HSE06 hybrid DFT predicts that a sheet of SnInBiTe4 (remark: doubtful) has an electron affinity (EA) of 4.80 eV.
DFT (PBEsol) predicts that a sheet of ScGeBiTe4 (remark: doubtful) has an electron affinity (EA) of 4.79 eV.
MS2 gives a sheet of ZrS2 an electron affinity (EA) of 5.22 eV.
HSE06 hybrid DFT gives a sheet of Sc2Sb2STe5 (remark: doubtful) an electron affinity (EA) of 3.93 eV.
r2SCAN meta-GGA gives a sheet of As4S3Te3 (strained +1.5% along both in-plane axes) (remark: doubtful) an electron affinity (EA) of 5.14 eV.
DFT (PBEsol) gives a sheet of magnesium dichloride (MgCl2) an electron affinity (EA) of 2.17 eV.
HSE06@PBE gives a sheet of tin(IV) sulfide (SnS2) (strained +1% along both in-plane axes) an electron affinity (EA) of 4.98 eV.
DFT (PBEsol) predicts that a sheet of CoCrS2Br2 (-1% uniaxial strain along a shortest lattice vector) has an electron affinity (EA) of 5.49 eV.
HSE06 hybrid DFT gives a sheet of silver monofluoride (AgF) an electron affinity (EA) of 5.13 eV.
DFT (PBEsol) predicts that a sheet of HfSSe (at the lattice parameters of TaSSe) has an electron affinity (EA) of 5.65 eV.
DFT (PBEsol) gives a sheet of HfSn2Se6 (on the lattice of HfSn2S6) an electron affinity (EA) of 5.30 eV.
r2SCAN meta-GGA gives a sheet of BiSb3SeTe5 (uniaxially strained in-plane by +4%, normal to a shortest lattice vector) (remark: doubtful) an electron affinity (EA) of 4.46 eV.
HSEsol gives a sheet of GeBiSbTe4 (+3.6% biaxial strain in its plane) (remark: doubtful) an electron affinity (EA) of 5.52 eV.
HLE17 gives a sheet of NbSe2Cl2 an electron affinity (EA) of 5.46 eV.
r2SCAN+D3(BJ)+SOC predicts that a sheet of USbAsO6 (strained +2% along both in-plane axes) (remark: doubtful) has an electron affinity (EA) of 4.54 eV.
DFT-LDA gives a sheet of CdPb5O6 an electron affinity (EA) of 2.09 eV.
WC predicts that a sheet of MoSeTe (remark: doubtful) has an electron affinity (EA) of 3.48 eV.
HSE06 hybrid DFT gives a sheet of PbFCl an electron affinity (EA) of 3.48 eV.
r2SCAN meta-GGA predicts that a sheet of SnMgSSe (remark: doubtful) has an electron affinity (EA) of 4.03 eV.
DFT (PBEsol) gives a sheet of ScSb3Se4Te2 (remark: doubtful) an electron affinity (EA) of 4.81 eV.
HSE06 hybrid DFT predicts that a sheet of WS2 (-0.5% biaxial strain in its plane) has an electron affinity (EA) of 3.91 eV.
SCAN predicts that a sheet of SnSeTe (+3% biaxial strain in its plane) has an electron affinity (EA) of 5.71 eV.
r2SCAN+rVV10 predicts that a sheet of CdSn5O6 (strained -1.6% along both in-plane axes) (remark: doubtful) has an electron affinity (EA) of 3.44 eV.
DFT-LDA gives a sheet of ScAlCl6 (strained +1.5% along both in-plane axes) an electron affinity (EA) of 4.63 eV.
DFT (PBEsol) gives a sheet of ScTeCl (remark: doubtful) an electron affinity (EA) of 4.61 eV.
HSEsol gives a sheet of Sn4Se3Te an electron affinity (EA) of 3.36 eV.
r2SCAN meta-GGA predicts that a sheet of ZrSe3 has an electron affinity (EA) of 4.72 eV.
r2SCAN meta-GGA predicts that a sheet of SnZnSe2 (strained +3.6% along both in-plane axes) (remark: doubtful) has an electron affinity (EA) of 4.43 eV.
HSE06 hybrid DFT gives a sheet of PtSeTe (remark: doubtful: this k-mesh is coarse for a metal) an electron affinity (EA) of 4.77 eV.
r2SCAN meta-GGA predicts that a sheet of Sb4SSeTe4 (remark: doubtful) has an electron affinity (EA) of 4.09 eV.
r2SCAN meta-GGA predicts that a sheet of GST124 (GeSb2Te4) (uniaxial Δa/a0 = +2%, with a the shortest lattice vector) (remark: doubtful) has an electron affinity (EA) of 4.79 eV.
DFT-LDA gives a sheet of Ge2SSe an electron affinity (EA) of 3.51 eV.